Computed values

Task: estimate the r2SCAN result for a Ga atom (bonded to 4 O; 2.59 Å from the defect) at interstitial H (charge -1; as H on metal; nearest metals In at 1.9 Å, In at 2.2 Å, Ga at 2.6 Å, Ga at 2.6 Å and Zn at 2.8 Å) in glassy InGaZnO4 (remark: such values missed their lab check; a learned potential made the glass; usually not the lowest form at this charge).
Answer: quadrupole coupling C_Q of ⁷¹Ga -10.1 MHz and field-gradient asymmetry η 0.54